Calculations on the gas-phase reaction BMe2(NEt2) → BHMe2 + EtN=CHMe with transition-state theory on r2SCAN-D4//PBE0-D3(BJ) (remark: not checked against measurements) yield a log10[k∞(200 °C)/s⁻¹] of -11.5, a log10[k∞(300 °C)/s⁻¹] of -7.1 and a log10[k∞(400 °C)/s⁻¹] of -4.0.
With HSE06, we obtain for the Σ27 (115)[1-10] symmetric tilt grain boundary in diamond-cubic C (remark: not checked against measurements; a lower structure may exist) an EGB of 2.741 J m⁻².
Calculations on an O atom (bonded to 3 Ga at 1.84 to 1.91 Å) in amorphous Ga2O3 (defect-free, quenched sample 3) with r2SCAN with semicore states (remark: such values missed their lab check; a learned potential made the glass) yield a ¹⁷O NMR quadrupolar coupling parameter C_Q of 6.60 MHz.
Calculations on interstitial hydrogen (H_i) in zinc-blende AlP (charge +1, no free-carrier scattering) with HSE06 (partly with r2SCAN force constants) + T-matrix and Boltzmann transport (remark: the same calculation in r2SCAN missed its lab check on dopants that give free carriers; the defect's scattering is probably a little low; rough, as an atom is too loosely held to be harmonic) yield a 300 K lattice thermal conductivity at a defect density of 1E17 cm-3 of 105 W/m-K, a κph (T = 300 K, n_def = 1 × 10¹⁸ cm⁻³) of 101 W/m-K, a lattice thermal conductivity at room temperature for a defect concentration of 1 × 10¹⁹ cm⁻³ of 82.1 W/m-K, a lattice thermal conductivity at room temperature for a defect concentration of 1 × 10²⁰ cm⁻³ of 43.1 W/m-K and a phonon thermal conductivity at room temperature and a defect density of 1 × 10²¹ cm⁻³ of 13.2 W/m-K.